{"formula": "SnZnS2", "case": "In substituting for Zn in a sheet, 1 in 8", "xc": "GAM", "remark": "doubtful: it includes the strain energy of another functional's geometry", "substitution energy [eV]": 0.97}
{"formula": "monoclinic Zr₅Ru₆Al", "sg": "C2/m, #12", "case": "Ta(Zr) (site 3 of 3), site fraction 1/10", "xc": "DFT (r2SCAN)", "substitution energy [eV]": 0.33}
{"formula": "Heusler TiPd2Al", "sg": "Fm-3m", "case": "Sc substituting for Ti, 1 in 8", "xc": "DFT (r2SCAN)", "substitution energy [eV]": -0.90}
{"formula": "monoclinic TaMoS₃Te", "sg": "Pm, #6", "case": "As(S) (site 1 of 6), site fraction 1/12", "xc": "DFT (r2SCAN)", "remark": "doubtful: it includes the strain energy of another functional's geometry", "substitution energy [eV]": 1.77}